Computed values

Crystal  Space group  System  Functional  Remark  Result
PbFBr  Cmcm, no. 63  -  r2SCAN+rVV10  doubtful  directionally averaged hole effective mass (harmonic mean) 0.518 m0
AlInB2As4  I-42m, no. 121  -  v2-sregTM  -  directionally averaged hole effective mass (harmonic mean) 0.187 m0
Zn2Cd3MgSe6  Cm, no. 8  -1% isotropic strain within the (001) plane  GGA-PBEsol  -  directionally averaged hole effective mass (harmonic mean) 0.252 m0; strain energy 1.298 meV atom⁻¹; average in-plane stress (tensile positive) -0.722 GPa
AsSI  P-1, no. 2  -  AK13  -  directionally averaged hole effective mass (harmonic mean) 1.076 m0
cubic perovskite MnTlF3  -  [001] axis strained by +2%, remaining dimensions unchanged  LDA+U  doubtful  directionally averaged hole effective mass (harmonic mean) 3.287 m0
Li2RbCsBr4  Imm2, no. 44  -  vdW-DF-C09  doubtful  directionally averaged hole effective mass (harmonic mean) 1.039 m0
K3Ag2AuAs2  P21/m  -  r²SCAN  -  directionally averaged hole effective mass (harmonic mean) 0.501 m0; total-energy difference E − E(ordered C2/m) 4.569 meV atom⁻¹
C10H2I2O2S2  P21/c, no. 14  pressurized to 4.5 GPa  r2SCAN+D3(BJ)  -  directionally averaged hole effective mass (harmonic mean) 1.514 m0
Au2ZnSiSe4  Pmn21  -3% uniaxial strain along [001]  GGA-PBEsol  doubtful  directionally averaged hole effective mass (harmonic mean) 0.581 m0
W4Se3Te5  Cm  -  rev-vdW-DF2  doubtful  directionally averaged hole effective mass (harmonic mean) 1.411 m0
Sc4CdSb4Se  R3m, no. 160  -  GGA-PBEsol  doubtful  directionally averaged hole effective mass (harmonic mean) 1.446 m0
NiNa2Cl5  I4mm, no. 107  -  HISS  doubtful: it relaxed to a cell whose proportions differ from the given one's by over 8%  directionally averaged hole effective mass (harmonic mean) 1.633 m0; largest atomic spin magnetic moment 1.015 Bohr magnetons
AuRb2K3O2Te  P-4m2, no. 115  -  r2SCAN+D3(BJ)-ATM  doubtful  directionally averaged hole effective mass (harmonic mean) 2.031 m0
ZrMo2O8  P-3m1  at 6 GPa  r2SCAN+rVV10  doubtful  directionally averaged hole effective mass (harmonic mean) 4.147 m0
CsNa2P  Pmmn  -  GGA-PBEsol  -  directionally averaged hole effective mass (harmonic mean) 1.175 m0; GH 8.45 GPa; Young's modulus (Voigt–Reuss–Hill average) 21.63 GPa; Poisson's ratio (Hill) 0.280; longitudinal wave velocity of the polycrystalline aggregate 3.135 km/s
GeIF3  Cmc21, no. 36  pressurized to 3 GPa  LDA  doubtful  directionally averaged hole effective mass (harmonic mean) 0.974 m0
AlGa4As3Sb2  Imm2, no. 44  -  r²SCAN  -  directionally averaged hole effective mass (harmonic mean) 0.111 m0
HgPb2Te2Cl2  C2/m, no. 12  -  LDA  doubtful  directionally averaged hole effective mass (harmonic mean) 0.460 m0
SrSiO3  Pm-3m, no. 221  -0.5% isotropic strain within the (001) plane  HSE06  doubtful  directionally averaged hole effective mass (harmonic mean) 0.856 m0
S2As2O9  P21/c, no. 14  pressurized to 2 GPa  rVV10  -  directionally averaged hole effective mass (harmonic mean) 2.111 m0
tellurite (TeO2)  -  -1.5% isotropic strain within the (001) plane  rev-vdW-DF2  doubtful  directionally averaged hole effective mass (harmonic mean) 0.870 m0
Pb2Sc2O5  P4/mmm  -  GGA-PBEsol  -  directionally averaged hole effective mass (harmonic mean) 0.540 m0
TiZr3O8  P-43m, no. 215  -  LAK  doubtful  directionally averaged hole effective mass (harmonic mean) 2.511 m0
C12H12N2Te2  P-1, no. 2  -  rVV10  -  directionally averaged hole effective mass (harmonic mean) 1.100 m0